{"compound": "K2MnFeCl6", "space_group": "I4/m", "method": "r2SCAN+U", "V/N [Å3/atom]": 25}